Sr2SiS4 (P21/m), O substituting for S (site 2 of 3), 1 in 16 by HSE06 → lattice constant a 6.591 Å, lattice constant b 6.680 Å, lattice constant c 8.249 Å, mean distance from the doped site to its nearest neighbour 1.586 Å, change in volume per atom -0.124 %
SrGaTaO5 (C2/c) by PBEsol → mean electron mass 0.66 electron masses
Y5NiAu4 (P4/mmm) by LDA → calculated band gap 0.0 eV
AuPd2Mn (P4/mmm) by PET-OMat-S (machine-learned potential) → energy of formation -0.3 eV per atom
Mg4La2PtAg (Amm2), (010) surface, 6.6 Å film by PBEsol → surface energy 1.0 J/m²
Sn3Ir2Ti3 (P-62m) by PBEsol → density of states within about 0.4 eV of the Fermi level 0.726 states/eV per atom
ZrSbSe (C2/m), Pb_Sb, 1 in 10 by v2-sregTM → density of states within about 0.4 eV of the Fermi level 0.231 states/eV per atom
H2FePO5 (C2/c), Ni_Fe, 1 in 4 by r2SCAN (remark: not the ground state; doubtful: the cell isn't fully relaxed) → net spin moment of the cell 16 μB, largest spin moment on one atom 4.068 μB
Zn3CdBe3S7 (R3m), neutral V_Zn (site 2 of 3), 42-atom cell by r2SCAN+D4 (remark: doubtful: the moment doesn't fit the electron count, so bands are partly filled on this k-mesh) → calculated widest gap near the Fermi level 2.322 eV, calculated gap between filled and empty levels 0.000 eV
Bi (P63/mmc), neutral Bi_i, 32-atom cell by r2SCAN → calculated gap between filled and empty levels 0.000 eV
inverse Heusler CoMn2Ge (F-43m), Pt_Co, 1 in 8 by r2SCAN (remark: doubtful) → density of states within about 0.4 eV of the Fermi level 0.517 states/eV per atom, spin polarisation near the Fermi level -13.87 %, net spin moment of the cell 56.34 μB, largest spin moment on one atom 3.780 μB
ScNbGe (I4/mmm), (001) surface, 7.4 Å film by HSE06 → work function 2.9 eV
TaPt (Pmma), (001) surface, 9.9 Å film by EAM (force field) (remark: doubtful: the cells may differ in a second way, such as a distortion that only some of them made, so their differences needn't come from the stated change) → surface energy 2.4 J/m²
NiPtY(10-10) slab (P-62m), 17.6 Å film by r2SCAN → work function 3.4 eV
orthorhombic CrBiO3, Sn_Bi, 1 in 8 by PBEsol+DMFT (remark: not the ground state) → largest lasting moment of a d shell in the paramagnet 2.899 μB, largest instantaneous moment of a d shell 3.042 μB
Sn5NiY3 (P31m) by v2-sregTM → density of states within about 0.4 eV of the Fermi level 0.601 states/eV per atom